Task: estimate the HISS result for oxygen vacancy near the a-HfO$_2$/a-Al$_2$O$_3$ interface (site in the amorphous Al$_2$O$_3$ film, 1.0 Å off interface 2, bonds to 2 aluminum and 1 hafnium) (remark: one site in one model; a metastable level in HSE06; the same calculation in HSE06 missed its lab check).
Answer: ε(+1/0) − E$_{VBM}$, a-HfO$_2$ 4.06 eV

Task: estimate the TASK result for hydrogen interstitial near the heterointerface of an amorphous HfO$_2$ film on amorphous SiO$_2$ (4.0 Å deep in the amorphous HfO$_2$ measured from interface #2, number of bonds: 1 to O for charge +1 e, 3 to Hf for charge -1 e) (remark: one site in one model; a metastable level in HSE06; the H stays a proton, with its electrons on the stack's own atoms; not converged with the cell's size; its depth differs with its charge; the same calculation in HSE06 missed its lab check).
Answer: ε(0/-1) − E$_{VBM}$, a-HfO$_2$ 2.27 eV